Formula; Space group; Case; Functional; Remark; Surface energy σ [J m⁻²]
Ca2PtPd; Fm-3m; (110) surface, 7.3 Å film; SevenNet-l3i5 (machine-learned potential); -; 0.50
Ag1 Au1; Pmma; (001) slab, 10.0 Å thick film; r²SCAN; -; 0.88
Fe3 Mn1 Pd1 Pt1; Pmm2; (110) slab, 8.5 Å thick film; vdW-DF; doubtful: it includes the strain energy of another functional's geometry; 1.74
Co1 Ni1; C2/m; (001) slab, 11.3 Å thick film; PBEsol; -; 2.62
Ag1 Pd1 Si2 Sr1; I-4m2; (100) slab, 8.7 Å thick film; r2SCAN+rVV10; doubtful: it includes the strain energy of another functional's geometry; 1.22
Sc5Sb4S; I4/mmm; (110) surface, 8.6 Å film; SOGGA; doubtful: it includes the strain energy of another functional's geometry; 0.65
Sn2MnTe4; C2/m; (100) surface, 20.3 Å film; r²SCAN; doubtful: it includes the strain energy of another functional's geometry; 0.27
Sc4TiIr5; P4/mmm; (110) surface, 4.4 Å film; PET-OMAD-S (machine-learned potential); -; 1.87